Compound & Space group & System & Method & Remark & ¹⁷O isotropic hyperfine coupling constant [MHz] & Anisotropic part b of the ¹⁷O hyperfine interaction (A∥ = a$_{iso}$ + 2b) [MHz] \\
\hline
monoclinic HfO$_{2}$ & P2$_{1}$/c & Ca$_{Hf}$–V$_{O}$ center, charge -1, spin 1/2, on the O site with 3 Hf at a mean 2.08 Å, about C1 symmetry, nucleus: O with 4 Hf at 2.08 to 2.25 Å, 4.92 Å from the atom with the most spin & r2SCAN on HSE06 geometries & in a test radical the isotropic part was over 25% off the all-electron value & -8.72 & -1.45 \\